{"formula": "VNi15Cu4", "sg": "P4/mmm", "xc": "r²SCAN", "plasma frequency [eV]": 3.26, "rms Fermi velocity [×10⁵ m/s]": 2.37, "resistivity times mean free path [×10⁻¹⁶ Ω m²]": 14.0, "lowest plasma frequency [eV]": 2.33, "highest plasma frequency [eV]": 3.63, "resistivity times mean free path along best axis [×10⁻¹⁶ Ω m²]": 11.9}
{"formula": "KMgCrTe3", "sg": "#11", "xc": "r2SCAN+rVV10", "magnetic moment [μB/atom]": 0.50}
{"formula": "NaCuZrTe3", "sg": "Pnma", "xc": "r2SCAN+rVV10", "quadrupole coupling size (Cu) [MHz]": 9.82, "highest NQR line (Cu) [MHz]": 4.96, "field gradient Vzz (Zr) [×10²¹ V/m²]": -3.13, "field gradient's asymmetry (Zr)": 0.01, "quadrupole coupling size (Zr) [MHz]": 13.3, "highest NQR line (Zr) [MHz]": 3.99}
{"formula": "La2MgAl", "sg": "#123", "xc": "r²SCAN", "states at the Fermi level per eV per atom of its element (La 5d)": 1.21, "states at the Fermi level per eV per atom of its element (La 4f)": 0.12, "states at the Fermi level per eV per atom of its element (Al 3p)": 0.36}
{"formula": "AcCr(PO4)2", "sg": "#147", "xc": "r2SCAN+U", "electron effective mass [m_e]": 12.00}
{"formula": "Li2CuPdCl6", "sg": "P1", "xc": "r²SCAN", "electron effective mass [m_e]": 5.10}
{"formula": "GdYAg2Se4", "sg": "#35", "xc": "r²SCAN", "hole mass (along c) [m_e]": 0.58, "hole mass (along a) [m_e]": 0.60, "hole mass (along b) [m_e]": 0.63}
{"formula": "La2PtCu3Ga4", "sg": "P-4m2", "xc": "r²SCAN", "calculated band gap with spin-orbit coupling [eV]": 0.00}
{"formula": "Sc4Ru2RhGa", "sg": "R-3m", "xc": "r²SCAN", "calculated band gap [eV]": 0.00}
{"formula": "V3O4F2", "sg": "#2", "xc": "HSE", "sizes of the largest moments within atomic spheres (V) [μB]": 1.55}
{"formula": "YNi4Rh2", "sg": "#139", "xc": "r²SCAN", "states at the Fermi level per eV per atom of its element (Y 4d)": 0.22, "states at the Fermi level per eV per atom of its element (Ni 3d)": 0.70, "states at the Fermi level per eV per atom of its element (Rh 4d)": 1.07}
{"formula": "Co(NH3)3(CN)3", "sg": "R-3", "xc": "r2SCAN+rVV10 shifted to the HSE06 gap", "refractive index at 589 nm (across c)": 1.67, "refractive index at 589 nm (along c)": 1.68}
{"formula": "Ni5Cu2Al", "sg": "I4/mmm", "xc": "r²SCAN", "resistivity times mean free path along worst axis [×10⁻¹⁶ Ω m²]": 12.3, "spin polarisation of current [%]": 53}
{"formula": "Ba2GeSe5", "sg": "#14", "xc": "r2SCAN+rVV10", "electron density of states mass [m_e]": 1.1, "effective density of conduction states at 300 K [per cm³]": 3e+19, "distance to the next conduction band [eV]": 0.00, "hole mass [m_e]": 2.0, "hole density of states mass [m_e]": 5.3, "effective density of valence states at 300 K [per cm³]": 3.1e+20}
{"formula": "Ba3RhGa3", "sg": "C2/m", "xc": "r²SCAN", "mean Bader basin volume (Ba) [Å³]": 31.7, "mean Bader basin volume (Rh) [Å³]": 27.1, "mean Bader basin volume (Ga) [Å³]": 30.8}
{"formula": "Ni2SiAs", "sg": "Pbca", "xc": "r²SCAN", "bulk modulus [GPa]": 157}